First-principles data

When intact adsorbed (benzene)(1,3-cyclohexadiene)ruthenium on adsorbate-free Mo (110) facet (coverage 0.89 per nm²) is calculated with r2SCAN on r2SCAN+rVV10 geometries (remark: partly dissociated, with a bond stretched by over 18%), the work function with the adsorbate is 3.31 eV.

When reacted Ru(EtCp)2 (split into C14H16Ru (on Ru) and 2 × H (on Ru)) on adsorbate-free Ru (0001) facet (coverage 0.99 per nm²) is calculated with r2SCAN on r2SCAN+rVV10 geometries (remark: other products may be lower), the work function with the adsorbate is 3.28 eV.